Simulation summary

[LDA] TiVGe4 [No. 22] (remark: doubtful: it includes the strain energy of another functional's geometry): heat of formation = -0.31 eV atom⁻¹
[PET-MAD-S 1.6 (machine-learned potential)] antifluorite Li2S [Fm-3m]: heat of formation = -1.53 eV atom⁻¹; vs measured: formation enthalpy = -446.9 kJ/mol (cubic, 298 K)
[MACE-MPA-0 (machine-learned potential)] PdAuIn8 [C222]: heat of formation = -0.17 eV atom⁻¹
[PBEsol] orthorhombic ZnGeN2 [No. 33]: heat of formation = -0.32 eV atom⁻¹
[PET-OMat-S (machine-learned potential)] YInSc4AlN7 [No. 44]: heat of formation = -1.41 eV atom⁻¹
[PBE] In2GaAlSbAs3 [No. 8]: heat of formation = -0.26 eV atom⁻¹
[PET-OMat-S (machine-learned potential)] LiSrIn3P4 [P-43m]: heat of formation = -0.43 eV atom⁻¹
[revTPSS] K2BiNbO6 [Fm-3m]: heat of formation = -1.75 eV atom⁻¹
[PBE+rVV10L] SbNbS4 [P-6m2]: heat of formation = -0.49 eV atom⁻¹
[LDA] FeNi2B3 [No. 12] (remark: doubtful: it includes the strain energy of another functional's geometry): heat of formation = -0.33 eV atom⁻¹
[r2SCAN] TaNb3C2N2 [No. 25]: heat of formation = -0.85 eV atom⁻¹
[MACE-MPA-0 (machine-learned potential)] BaCaTiNbO6 [No. 47]: heat of formation = -3.04 eV atom⁻¹
[PBEsol] ordered Ta0.5Nb0.5N [No. 150]: heat of formation = -1.35 eV atom⁻¹
[r2SCAN] AuSn2Sb2 [No. 15] (remark: doubtful: it includes the strain energy of another functional's geometry): heat of formation = 0.07 eV atom⁻¹
[SevenNet-0+D3(BJ) (machine-learned potential)] Li6CdCl8 [Fm-3m]: heat of formation = -1.85 eV atom⁻¹
[revPBE+D3(BJ)] Rb2AgInBr3Cl3 [No. 42]: heat of formation = -1.45 eV atom⁻¹